Simulation summary

Crystal	Symmetry	System	Method	Remark	Result	measured
WReS4	P-6m2	at 1 GPa	rVV10	-	spin polarization near the Fermi level 21.17 %; max. atomic spin moment ms 0.332 μB	-
Sb2TaMoO8	I-4, No. 82	-	RPBE	doubtful: the average over energy may be far from the value at the Fermi level itself, and can even change the other way	spin polarization near the Fermi level 53.86 %	-
VNb2HfO8	Cmmm, No. 65	uniaxially strained by +1.6% along [001], zero transverse strain	optB86b-vdW	-	spin polarization near the Fermi level 64.47 %; max. atomic spin moment ms 1.827 μB	-
SnRu2Sr3O9	P4/mmm, No. 123	(110) plane strained biaxially by +2%, remaining dimensions unchanged	PBE	-	spin polarization near the Fermi level -19.37 %; max. atomic spin moment ms 1.482 μB; mean biaxial stress (tension positive) 6.477 GPa	-
Ni2Ir4Fe3Si3	P-3m1, No. 164	-	AM05	-	spin polarization near the Fermi level -45.42 %; max. atomic spin moment ms 2.795 μB	-
Fe2Sr2OS2F2	I4/mmm, No. 139	-	PBE	doubtful	spin polarization near the Fermi level -45.60 %	-
T′-La-438	-	(001) in-plane biaxial strain of -1%	PBE	-	spin polarization near the Fermi level -27.26 %; max. atomic spin moment ms 0.509 μB; E_strained − E_unstrained 3.187 meV/atom; mean biaxial stress (tension positive) -3.507 GPa	-
Cu3PrC2	P6/mmm, No. 191	-	LDA	-	spin polarization near the Fermi level 73.06 %; max. atomic spin moment ms 2.062 μB	-
RuZrSr2O6	Amm2, No. 38	P = 2 GPa	WC	-	spin polarization near the Fermi level 9.49 %	-
RuTiSr2O6	P4/mmm, No. 123	(001) in-plane biaxial strain of +1.6%	r²SCAN	doubtful	spin polarization near the Fermi level -89.86 %; max. atomic spin moment ms 1.437 μB	-
FeCo	Cmmm, No. 65	uniaxial strain ∥ [001]: +1%	PBEsol	-	spin polarization near the Fermi level -63.89 %; applied uniaxial stress (σ > 0 for tension) 2.516 GPa	-
dichromium tritelluride (Cr2Te3)	P-31c, No. 163	(0001) in-plane biaxial strain of +3%	PBEsol	-	spin polarization near the Fermi level 61.57 %; max. atomic spin moment ms 3.090 μB; E_strained − E_unstrained 11.60 meV/atom; mean biaxial stress (tension positive) 2.553 GPa	unstrained Cr2Te3 (P-31c): ordered moment 2.1 μB (for Cr, neutron diffraction)
MoMnN2	P6_3/mmc, No. 194	-	LDA	doubtful	spin polarization near the Fermi level -3.70 %	-
Co9Rh2Ir	P-62m, No. 189	(0001) in-plane biaxial strain of +1.5%	PBEsol	-	spin polarization near the Fermi level -30.58 %; max. atomic spin moment ms 1.789 μB	-
MoNbO5	Amm2, No. 38	-	PBEsol	-	spin polarization near the Fermi level 10.92 %; max. atomic spin moment ms 0.492 μB	-
O3-VNaS2	R-3m, No. 166	-	PBEsol	not the ground state; doubtful: the average over energy may be far from the value at the Fermi level itself, and can even change the other way	spin polarization near the Fermi level 99.13 %	-